Calculated properties

| crystal | symmetry | case | functional | remark | result |
|---|---|---|---|---|---|
| Ti–O bond cleavage in Ti(OH)3-OTi(OH)3 (a cluster model of TiO2) by H2PO4⁻ in aqueous solution | - | 3 additional explicit water molecules, 1 M etchant, alternative to the lowest pathway found, incoming group binds to the metal first | r²SCAN-D4/SMD//B3LYP-D4 | this method missed its lab check; the metal has fewer neighbors than in many solids, so may react far more easily than its film; the metal may hold too few waters; ωB97M-V's barriers on metals are below measured ones; forms with a further bridge, which can be much lower, were left out | effective activation Gibbs energy at 25 °C (maximum rise above the lowest preceding minimum, reactants included) 52.1 kJ mol⁻¹ |
| amorphous In-Ga-Zn-O (In:Ga:Zn = 3:1:2) | - | O atom (bonded to 3 In and 1 Zn at 2.05 to 2.45 Å), quenched structure 2, no defects | LAK on r²SCAN geometries | such values missed their lab check; a learned potential made the glass | nuclear quadrupole coupling constant C_Q of ¹⁷O -2.37 MHz |
| carbon | Fd-3m | Cl_C, net charge +1 e | HSE06 | from a small supercell, whose images affect the defect strongly | on-site spring constant k_min of chlorine in the most compliant direction 36.3 eV/Å²; on-site IFC of Cl (intermediate axis) 38.5 eV/Å²; maximum principal value of the onsite force-constant tensor Φ_ii of the chlorine atom 38.5 eV/Å² |
| gas-phase EI fragmentation HSCH2CH2SH + e⁻ → [CH2CH2SH]⁺ (rearrangement ion) + SH + 2e⁻ | - | parent molecule: 1,2-ethanedithiol | CCSD(T)//ωB97X-D3(BJ) | not checked against measurements | thermochemical onset at 0 K 9.82 eV |
| gas-phase reaction SiH3(NEt2) + HF → SiH2F(NEt2) + H2 | - | - | transition-state theory on PBE0-D3(BJ) | not checked against measurements; the barrier from the reactants' complex may be much higher | log10(k_obs/s⁻¹) under pseudo-first-order conditions, 100 Pa co-reactant, 200 °C -8.0; log10(k_obs/s⁻¹) under pseudo-first-order conditions, 100 Pa co-reactant, 300 °C -6.2; log10(k_obs/s⁻¹) under pseudo-first-order conditions, 100 Pa co-reactant, 400 °C -4.9 |
| Si3H8* → SiH3SiHSiH3* + H* on Si-terminated tetragonal MoSi2(112) with 16.9 preadsorbed Si atoms/nm² | - | 1.24 nm² surface supercell | rev-vdW-DF2 | this method missed its lab check on clean surfaces' barriers; the layer has a lower arrangement that the search missed; the surface itself rearranges; counts from the reactant's rearranged layer | energy of the activated complex relative to the reactant in the gas phase -0.27 eV |
| product complex of the gas-phase ligand exchange Ru(C2H5)Cp(CO)2 + AlI3 → RuCpI(CO)2 + Al(C2H5)I2 | - | spin singlet | PBE0-D3(BJ)//ωB97X-D3(BJ) | not checked against measurements | enthalpy minus the summed enthalpies of the isolated reactants, all at 298 K -105.9 kJ mol⁻¹ |
| O vacancy with added F near the interface of La-doped HfO2/SiO2 on Si(001) | - | 0.2 Å into the amorphous HfO2 from interface 2, the first interface of SiO2 with HfO2 | HSE06 | one site in one model; shallow levels aren't counted | stable charge state throughout the Si band gap 1 e |
| the gas-phase ion-pair formation e⁻ + RuOCl4 → RuOCl3⁺ + Cl⁻ + e⁻ | - | - | ωB97M-V//ωB97X-D3(BJ) | not checked against measurements | thermochemical onset at 0 K 7.81 eV |
| an isolated pair of neutral B and Pd atoms | - | lowest electronic state found, head-on collision, by centre-of-mass energy | scalar-relativistic ωB97M-V | not checked against measurements | distance of closest approach at 1000 eV 0.3849 Å; distance of closest approach at 3000 eV 0.245 Å |
| C54 titanium digermanide | Fddd | top surface (101), transport along [10-1], monocrystalline, completely diffuse boundary scattering, a shortest and c longest lattice parameter | r²SCAN + a Boltzmann size-effect model | not checked against measurements; its bulk resistivity comes from a calculation that missed its lab check | resistivity of a 5 nm wide square wire at 295 K 35.6 μΩ·cm; resistivity of a 10 nm wide square wire at 295 K 24.7 μΩ·cm; resistivity of a 20 nm wide square wire at 295 K 19.0 μΩ·cm |
| Mg3Co2Ga7 | C2/c | r²SCAN geometry, a < c < b setting | r²SCAN + Boltzmann transport with a constant mean free path | not checked against measurements | orbital MR (B ⊥ I, Bλ = 100 T nm, three-axis average) 5.2 %; orbital MR (B ⊥ I, Bλ = 1000 T nm, three-axis average) 110 %; longitudinal orbital magnetoresistance Δρ/ρ at Bℓ = 100 T nm, averaged over three axes 2.8 %; longitudinal orbital magnetoresistance Δρ/ρ at Bℓ = 1000 T nm, averaged over three axes 43 % |
| Ta_Al at the 180° domain wall parallel to (11-20) in hexagonal wurtzite AlN | - | inversion boundary with armchair structure, defects carrying charge +2, one in each 107 Å² of the wall plane | r²SCAN+rVV10 | not checked against measurements; uncorrected for its images' field, which can attract the wall | defect binding energy at the domain wall, where positive values favor binding 0.018 eV; absolute difference in defect energy between the two domains 0.000 eV |
| non-crystalline In-Zn oxide of metal composition In:Zn = 1:3 | - | O atom (bonded to 3 In and 1 Zn; 2.63 Å from the defect) at an O vacancy holding two H (charge +2; as one H on metal and a hydroxyl; the missing O was bonded to 1 In and 3 Zn; nearest metals Zn at 2.0 Å, Zn at 2.3 Å, Zn at 2.4 Å, In at 2.4 Å and Zn at 3.2 Å) | LAK on r²SCAN geometries | such values missed their lab check; a learned potential made the glass; the sign means little, as η is near 1 | nuclear quadrupole coupling constant C_Q of ¹⁷O 3.06 MHz |
| low quartz (silica) | - | Zr_Si–N_O complex, charge +2, C1 symmetry, local vibrational mode: the only one, mainly a stretch of O-N | r2SCAN | its lab check passed, but had no case like this; may lie within the host's longitudinal optical band | harmonic wavenumber 1292 cm⁻¹; harmonic frequency ω with nitrogen-15 substituted for the defect's nitrogen-14 atom 1268 cm⁻¹; ¹⁸O-labelled mode wavenumber in the harmonic approximation (label replacing one ¹⁶O at 1.33 Å from the N of the defect) 1265 cm⁻¹ |
| CCHCHCHC(C)CHC* → CCHC(C)CHCHCC* + H* on Ru(0001) | - | - | harmonic transition-state theory on optB88-vdW//rev-vdW-DF2 | the same calculation in rev-vdW-DF2 missed its lab check on barriers | log10 of the forward rate coefficient in s⁻¹ at 200 °C -0.2; log10 of the forward rate coefficient in s⁻¹ at 300 °C 2.2; log10 of the forward rate coefficient in s⁻¹ at 400 °C 3.9; log10 of the reverse rate constant in s⁻¹ at 300 °C, per site at unit coverages 5.0 |
| gas-phase reaction As(NHtBu)3 → As(NHtBu)2 + NHtBu | - | - | CCSD(T)//PBE0-D3(BJ) | not checked against measurements | bond-breaking enthalpy at 298 K 273.7 kJ mol⁻¹ |
| splitting of chemisorbed CH3CCHCCH3 into adsorbed CH3CCHCCH2 and a hydrogen adatom on Al-terminated RuAl(100) | - | - | harmonic transition-state theory on rev-vdW-DF2 | this method missed its lab check on barriers | log10 of the forward rate coefficient in s⁻¹ at 200 °C 0.5; log10 of the forward rate coefficient in s⁻¹ at 300 °C 2.5; log10 of the forward rate coefficient in s⁻¹ at 400 °C 4.0; log10 of the reverse rate constant in s⁻¹ at 300 °C, per site at unit coverages 4.8 |
| Cu2O(100) with 5.6 bridging OH per 100 Å² (model for the native oxide on copper) | - | reaction C2H5O* → C2H4 + OH* at a full inhibitor layer of ethanol (bound by EtOH + OH* → C2H5O* + H2O; 5.6 per nm²), 1.43 nm² surface unit cell | HSE06-D3(BJ)//r²SCAN+rVV10 | r2SCAN+rVV10 missed its lab check on layers' densities and losses | activation energy barrier 3.10 eV; reaction energy with products adsorbed 0.67 eV; ΔE_rxn to the separated products 0.98 eV; desorption energy of the gaseous by-product 0.31 eV |
| bare W(110) as against amorphous SiO2 with 4.1 × 10¹⁴ OH/cm² | - | initial uptake of (diisopropylamino)silane after the inhibitor aniline (100 Pa; a layer with a one-molecule gap in each cell wherever it stays), p_precursor = 10 Pa | transition-state theory on r²SCAN+rVV10 (no better than guessing on published processes) | this method missed its lab check on sticking probabilities; first steps on ideal surfaces, not a film's selectivity; one patch of a glass that a learned potential made; the reference surface relaxed to a lower form; the slab has a lower form; this approach missed its lab check on selectivity; uptake on W(110) may be too high | log10 of the relative uptake rate on W(110) versus SiO2 at 150 °C 0.0; log10 of the relative uptake rate on W(110) versus SiO2 at 250 °C 0.4; log10 of the relative uptake rate on W(110) versus SiO2 at 350 °C 1.2 |
| the reaction AlH(dmap)* → Al(dmap)* + H* on Al-terminated θ-CuAl2(001) | - | dmap: 1-dimethylamino-2-propoxide | harmonic transition-state theory on r²SCAN+rVV10//rev-vdW-DF2 | the same calculation in rev-vdW-DF2 missed its lab check on barriers; the saddle has no imaginary mode on a rigid slab; the surface itself rearranges | log10 of the forward rate coefficient in s⁻¹ at 200 °C 4.9; log10 of the forward rate coefficient in s⁻¹ at 300 °C 6.3; log10 of the forward rate coefficient in s⁻¹ at 400 °C 7.2; log10 of the reverse rate constant in s⁻¹ at 300 °C, per site at unit coverages 10.1 |
| V_O with added N near the a-SiO2/a-InGaZnO4 interface (model 2) | - | depth in a-SiO2 = 5.7 Å, relative to interface 1 | HSE06 | one site in one model; this method missed its lab check | A_iso(14N) of the atom with the highest spin population, q = +1 29.4 MHz |
| amorphous Si3N4 with 4.3 NH2 and 4.3 NH per 100 Å² of surface | - | inhibitor layer of butylamine (bound by BuNH2 → C4H11N*), 1.16 nm² surface unit cell | optB88-vdW//r²SCAN+rVV10 | r2SCAN+rVV10 missed its lab check on layers' densities and losses; one patch of a glass that a learned potential made; sensitive to the site; the slab has a lower form | coverage-dependent reaction energy per added molecule (0 to 0.9 molecules per nm²) -1.09 eV |
| Al in place of one Ni atom 0.1 Å below the Ni/Si-terminated NiSi(010) surface | - | axes b < a < c | RPBE on rescaled rev-vdW-DF2 geometries | the same calculation in rev-vdW-DF2 missed its lab check on pure metals | E_f(Al_Ni) vs. solid Al and FM bulk Ni 0.52 eV; solute segregation energy (zero at the corresponding site 5.0 Å deep, negative where this site is more stable) -1.37 eV |